At the r2SCAN meta-GGA level, Cr2MnGeN in I4/mcm, No. 140 shows a Mn NQCC (absolute value) of 37.8 MHz, a highest NQR transition frequency for Mn of 11.3 MHz, a principal EFG component Vzz at the Ge site of -8.39 ×10²¹ V/m², an EFG asymmetry (Ge) of 0.00, a Ge NQCC (absolute value) of 39.7 MHz and a highest NQR transition frequency for Ge of 6.62 MHz.